{"formula": "N_O substitutional defect near the Al₂O₃/GaN(0001) interface", "case": "1.8 Å into the amorphous Al2O3 from interface 2, the N face, (000-1), of GaN against Al2O3, at a site bonded to 3 Al, Fermi level at the VBM of GaN, against N2 molecules and O2 molecules", "xc": "r²SCAN", "remark": "one site in one model; includes a wider rearrangement of the stack; not checked against measurements", "formation energy (charge +2) [eV]": 5.40}
{"formula": "P6_3mc GaN with a substitutional Hg_Ga concentration of 6.1×10²⁰ cm⁻³ (1.39% of Ga sites)", "case": "periodic dopants in charge state q = 0, undoped lattice parameters from r2SCAN, w/o SOC", "xc": "TASK on r2SCAN geometries", "remark": "not checked against measurements; its carriers are neither clearly free nor bound", "magnetic moment per dopant [μB]": 0.98, "magnetic moment on Hg [μB]": 0.07, "magnetic moment on Hg's neighbors [μB]": 0.43}